compound & space group & method & result \\
\hline
Y11Co4Zn9 & Cmmm & r2SCAN & Vzz at the Co nucleus -2.88 ×10²¹ V/m²; (Vxx − Vyy)/Vzz at the Co site 0.75; unsigned quadrupole coupling constant (QCC) of Co 29.3 MHz; maximum cobalt nuclear quadrupole resonance (NQR) frequency 5.90 MHz \\
monoclinic GeNb2O6 & C2/c & r2SCAN & Vzz at the Ge nucleus -16.6 ×10²¹ V/m²; (Vxx − Vyy)/Vzz at the Ge site 0.86; unsigned quadrupole coupling constant (QCC) of Ge 78.6 MHz; maximum germanium nuclear quadrupole resonance (NQR) frequency 12.3 MHz; Vzz at the Nb nucleus 5.64 ×10²¹ V/m²; (Vxx − Vyy)/Vzz at the Nb site 0.18 \\
tetragonal yttrium scandium aluminum oxide YSc2AlO & P4/mmm & r2SCAN & Vzz at the Y nucleus -1.43 ×10²¹ V/m²; (Vxx − Vyy)/Vzz at the Y site 0.00; Vzz at the Sc nucleus -2.95 ×10²¹ V/m²; (Vxx − Vyy)/Vzz at the Sc site 0.12; unsigned quadrupole coupling constant (QCC) of Sc 15.7 MHz; maximum scandium nuclear quadrupole resonance (NQR) frequency 3.35 MHz \\
Pd8InP2 & C2/m & r2SCAN & Vzz at the In nucleus 3.56 ×10²¹ V/m²; (Vxx − Vyy)/Vzz at the In site 0.79; unsigned quadrupole coupling constant (QCC) of In 66.4 MHz; maximum indium nuclear quadrupole resonance (NQR) frequency 10.5 MHz; Vzz at the P nucleus -1.81 ×10²¹ V/m²; (Vxx − Vyy)/Vzz at the P site 0.46 \\
Ba2Cu3VS6 & C2/c & r2SCAN & Vzz at the Ba nucleus -8.00 ×10²¹ V/m²; (Vxx − Vyy)/Vzz at the Ba site 0.27; unsigned quadrupole coupling constant (QCC) of Ba 45.6 MHz; maximum barium nuclear quadrupole resonance (NQR) frequency 23.1 MHz; Vzz at the V nucleus -1.93 ×10²¹ V/m²; (Vxx − Vyy)/Vzz at the V site 0.18 \\
MgAgZn & Imma & r2SCAN & Vzz at the Zn nucleus -4.43 ×10²¹ V/m²; (Vxx − Vyy)/Vzz at the Zn site 0.02; unsigned quadrupole coupling constant (QCC) of Zn 13.1 MHz; maximum zinc nuclear quadrupole resonance (NQR) frequency 3.92 MHz \\
cubic CaCu4Zn intermetallic & F-43m & r2SCAN & Vzz at the Ca nucleus 0.00 ×10²¹ V/m²; Vzz at the Cu nucleus -5.27 ×10²¹ V/m²; (Vxx − Vyy)/Vzz at the Cu site 0.00; unsigned quadrupole coupling constant (QCC) of Cu 28.0 MHz; maximum copper nuclear quadrupole resonance (NQR) frequency 14.0 MHz; Vzz at the Zn nucleus 0.00 ×10²¹ V/m² \\
rhombohedral Tl2Ti(IO3)6 & R-3 & r2SCAN & Vzz at the I nucleus -56.4 ×10²¹ V/m²; (Vxx − Vyy)/Vzz at the I site 0.38; unsigned quadrupole coupling constant (QCC) of I 939 MHz; maximum iodine nuclear quadrupole resonance (NQR) frequency 274 MHz \\